First-principles data

## Ge2 S2 Se1 Te1 (C2)
r2SCAN+rVV10 results
V/N: 27.3 Å³ per atom

## trimolybdenum phosphide (I-42m)
DFT (PBE) results
heat of formation: -0.36 eV atom⁻¹

## vacant triply coordinated oxygen site next to a single Sr atom in ZrO2 with Δμ(O) set to −2 eV
VASP (PBEsol, Makov-Payne) results
trap depth of the first electron: 0.636 eV
first-electron relaxation energy: 0.825 eV
E_binding: 1.50 eV

## Br1 S1 Zr1 (F-43m)
r2SCAN meta-GGA results
heat of formation: -1.70 eV atom⁻¹

## CsCl-type CsBr (Pm-3m)
an optimally tuned hybrid (PBE-based, with a spin-orbit correction) results
calculated lowest direct band gap minus fundamental band gap from the optimally tuned hybrid: 0.00 eV

## sodium pentafluoroantimonate (P1)
r2SCAN meta-GGA results
ε_∞ (r2SCAN): 2.20

## P1 Pt4 Rh1 Sn1 (P4/mmm), (112)-oriented surface
r2SCAN meta-GGA results
surface energy: 1.46 J m-2

## Mg2Au (Pnma), (110) surface
r2SCAN meta-GGA results
surface energy: 0.99 J m-2

## WC/HfO2/SiO2 (t_HfO2 = 2.2 nm, t_SiO2 = 0.4 nm, O plane with 1 N, contact plane with 3 Pt)
PBEsol rigid separation results
interface separation work (W_sep): 4.00 J m-2

## O11 Ra5 Sc4 (Cc)
HSE06 hybrid DFT results
calculated lowest direct bandgap: 3.24 eV

## Th2 Zn1 (I4/mcm), (101)-oriented surface
DFT (PBE) results
surface energy: 1.21 J m-2

## Ag2 Hg1 O2 (P43212), H_i
a hydrogen-like model (on r2SCAN's band mass) results
min(E_T − E_V, E_C − E_T) for the deepest defect level: 0.20 eV
donor level below the CBM: 0.20 eV